Compound & Space group & System & Theory & Mean outward relaxation of the nearest neighbours around the defect [Å] & Maximum displacement of a host atom from its unrelaxed position [Å] \\
\hline
trigonal NbTi$_{2}$CN$_{2}$ & P3m1 & neutral C vacancy (V$_\text{C}$), 24 atoms per supercell & r2SCAN meta-GGA & 0.055 & 0.075 \\